HISS gives the (001) surface of SrNiO3 (Pnma) (8.0 Å film) a calculated bandgap of 0.00 eV.

HSE12s gives a (010)-oriented surface of MgRhSi2 (Cmcm, #63) (4.5 Å slab) a calculated bandgap of 0.00 eV.

PBEsol predicts that the (001) surface of UCrO4 (P21/c) (10.7 Å film) (remark: doubtful: the gap is so narrow that the bands may be crossed or inverted) has a calculated bandgap of 0.04 eV.

HSE06 gives GdScSi (I4/mmm, #139) a calculated bandgap of 0.00 eV.

HSE06 gives the (100) surface of SrIrGe3 (I4mm) (6.7 Å film) a calculated bandgap of 0.00 eV.

HSE06 predicts that the (100) surface of Na2HgSnSe4 (I-4) (10.1 Å film) has a calculated bandgap of 2.53 eV.

HISS predicts that the (110) surface of Mn2FeSn (F-43m) (8.4 Å film) has a calculated bandgap of 0.00 eV.

HSE06 gives a (10-11)-oriented surface of Sc4S (R-3m, #166) (11.7 Å slab) a calculated bandgap of 0.00 eV.

HISS predicts that half-Heusler YbPtSb has a calculated bandgap of 0.00 eV.

HSE06 gives the (010) surface of In2GaAl2As5 (Imm2) (4.1 Å film) a calculated bandgap of 2.15 eV.

HSE06 gives CoCuPt2NiAl5 (Amm2, #38) a calculated bandgap of 0.00 eV.

PBEsol predicts that La2YIn3S6 (C2/m, #12) has a calculated bandgap of 1.05 eV.